| Compound | System | Method | Remark | Result |
|---|---|---|---|---|
| α-cristobalite SiO2(101) slab bearing 4.9 single silanols (≡Si-OH) per square nanometer of surface | band of the Si-O stretch of OH bonded to Hf and Si (one mode per cell) at the reacting site before the step O-HfCl3* + NH3 → O-HfCl2(NH2)* + HCl (earlier: HfCl4 binds at O-H and loses Cl as HCl), cell covering 1.6 square nanometres | PBEsol | not checked against measurements; less sure, as it couples to atoms that were held; rough, from few k-points | infrared band strength per cell, summed over the two in-plane axes 280 km/mol |
| anatase (TiO2) | titanium vacancy, overall spin moment 1 μB when the defect charge is -3, 0 μB when it is -4 | HISS | one charge is never the lowest (negative U); such values missed their lab check | Eem for electron capture at q = -3 (vertical, if radiative) 0.79 eV; E_opt (vertical), electron photoionization to the conduction band from charge -4 4.34 eV |
| hydroxylated alpha-Al2O3 (0001) carrying 15.3 × 10¹⁴ bridging OH/cm² | those unreacted O-H bonds that were held in place (16 per cell) around the step O-H* + Ru(EtCp)2 → O-Ru(EtCp)* + EtCpH, cell covering 1.4 square nanometres | finite-field PBEsol | not checked against measurements; the product may have lower forms; each bond is taken as a local mode | total stretching-mode intensity IIR after the reaction step (surface-normal field) 105 km/mol |
| uncovered Pd(111) surface | reaction Ti(NMe2)4 → Ti(NMe2)3* + NMe2* (dissociative adsorption), cell cross-section 1.05 nm² parallel to the surface | RPBE//r2SCAN+rVV10 | not checked against measurements; its electronic state is in doubt | adsorption energy before reaction (negative if bound) 0.95 eV; E_rxn (product vs. separated reactants) 1.72 eV; energy of the product at the best site found, relative to the separated reactants 1.18 eV |